| Formula | Space group | Case | Theory | Remark | Result |
|---|---|---|---|---|---|
| cubic Cs2LiInCl6 | Fm-3m, No. 225 | - | DFT-HSE06 | doubtful: it includes the strain energy of another functional's geometry | E_f -1.76 eV/atom |
| orthorhombic Ni4AgCu | Amm2, No. 38 | - | PBEsol+DMFT | - | largest screened d-shell local moment in the paramagnetic phase 0.387 μB; maximum instantaneous local moment of a d shell 1.022 μB; quasiparticle mass enhancement factor m*/m_b 2.558 |
| trigonal CaCePd2As2 | P-3m1, No. 164 | - | DFT-r2SCAN | - | cell volume per atom 20.9 Å^3/atom |
| tetragonal VMn2Ge | P4/mmm, No. 123 | +2.4% equibiaxial strain in (100) | LDA+SOC | - | DOS within ~0.2 eV of E_F 0.908 states/eV per atom; max. atomic spin moment m_s 0.588 μB; maximum on-site orbital magnetic moment (absolute value) 0.010 μB |